Formula; Functional; Remark; Energy relative to the β-tin structure [meV/atom]
bcc tin; revPBE; doubtful: it includes the strain energy of another functional's geometry; 32.93